Calculations on AcNaO3Pd (Immm) with r²SCAN shifted to the HSE06 gap yield a refractive index for 589 nm light polarised parallel to the a-axis of 2.63, an index of refraction along b at a wavelength of 589 nm of 2.20 and a n (E ∥ c, λ = 589 nm) of 2.43.

Calculations on InNSc2V (P4/mmm) with r2SCAN meta-GGA yield a mean atoms-in-molecules (AIM) charge on Sc of 1.52 e, a mean atoms-in-molecules (AIM) charge on V of 0.78 e, a mean atoms-in-molecules (AIM) charge on In of -1.84 e and a mean atoms-in-molecules (AIM) charge on N of -1.98 e.

With r2SCAN meta-GGA, we obtain for GaNi4SbZr2 (P-3m1) a B0 of 162 GPa.

Calculations on Mn2O6Zn (P-31m) with r²SCAN+U yield a magnetic moment of 0.44 μB/atom.

With r²SCAN+rVV10, we obtain for ordered Ta5Se0.5S1.5 (P4mm) an average Bader volume per Ta atom of 16.4 Å^3, an average Bader volume per Se atom of 22.1 Å^3 and an average Bader volume per S atom of 18.9 Å^3.

With r²SCAN shifted to the HSE06 gap, we obtain for LiS4SbZr (Imma) a refractive index for 589 nm light polarised parallel to the a-axis of 3.44, an index of refraction along b at a wavelength of 589 nm of 3.71 and a n (E ∥ c, λ = 589 nm) of 4.37.

Calculations on TlH3F4 (R-3c) with r2SCAN meta-GGA yield a ΔE(VB1–VB2) of 1.27 eV.

With r2SCAN meta-GGA, we obtain for Pd2PtBi4 (R-3m) a cell volume per atom of 24.3 A^3/atom.